DFT results

Crystal & Space group & System & Method & Remark & Result \\
\hline
orthorhombic BeZn$_4$SeTe$_4$ & No. 44 & (100) biaxial strain, ε = +0.5% & HSEsol & - & calculated minimum direct energy gap 2.228 eV \\
monoclinic MgBeCd$_4$Se$_2$Te$_4$ & No. 5 & +2% uniaxial strain parallel to [010] & HSE06 & - & calculated bandgap energy 1.71 eV \\
tetragonal Mg$_3$SeTe$_2$ & No. 119 & - & PBEsol & doubtful & reciprocal of the direction-averaged inverse hole effective mass 0.442 mₑ \\
tetragonal Sc$_2$Hf$_2$O$_5$Se$_2$ & No. 139 & - & PBEsol & - & reciprocal of the direction-averaged inverse hole effective mass 0.478 mₑ; shear modulus (VRH average) 51.10 GPa; Hill Young's modulus E$_H$ 136.1 GPa; C$_{11}$ 222.6 GPa; C$_{12}$ 67.49 GPa \\
orthorhombic B$_2$PAs & No. 26 & - & B3PW91 & - & calculated bandgap energy 2.06 eV \\
tetragonal Co$_4$Al$_3$GaGe$_4$ & No. 107 & - & r²SCAN & - & calculated bandgap energy 0.00 eV \\
TaW3Nb2 & Cmm2 & - & r²SCAN & - & D(E) averaged from about 0.2 eV below to about 0.2 eV above E$_F$ 0.721 states/eV per atom; direction-averaged ω$_p$ 6.498 eV; directionally averaged resistivity–mean free path product 8.123 10⁻¹⁶ Ω m² \\
ScPd4CuGa2 & P4/mmm & - & HSE06 & - & calculated bandgap energy 0.00 eV \\